Simulation summary

Task: estimate the PBEsol result for ZrTaCo2 (P2_1/m).
Answer: volume 14.8 Å³/atom

Task: estimate the r2SCANh result for stannite-type Cu2HgSiTe4.
Answer: volume 27.9 Å³/atom

Q: What does r2SCAN+U give for SrTi3O4 (Cmcm)?
A: The volume is 12.4 Å³/atom.

Task: estimate the r2SCAN+U result for CuFe2O4 (copper ferrite) (Imma).
Answer: volume 10.7 Å³/atom

Q: What does r2SCAN give for TiIr2O6 (P42/mnm)?
A: The volume is 10.6 Å³/atom.

Q: What does r2SCAN give for Cu2Au4O3 (C2)?
A: The volume is 13.2 Å³/atom.

Q: What does r2SCAN+rVV10 give for TiMn3RuP4 (C2/m)?
A: The volume is 14.2 Å³/atom.

Task: estimate the r2SCAN+rVV10 result for RuO4 (ruthenium tetroxide) (C2/c) (nonmagnetic calculation).
Answer: volume 14.4 Å³/atom

Q: What does r2SCAN give for Ho2Mn2Fe2Ge2CN (C2/m)?
A: The volume is 14.4 Å³/atom.

Q: What does r2SCAN+U give for Fe4Mo3O14 (P4_2/mcm)?
A: The volume is 11.1 Å³/atom.

Q: What does r2SCAN give for zincblende aluminum phosphide?
A: The volume is 20.6 Å³/atom.

Q: What does PBEsol give for Ni3Pd4Ga (Im-3m)?
A: The volume is 12.9 Å³/atom.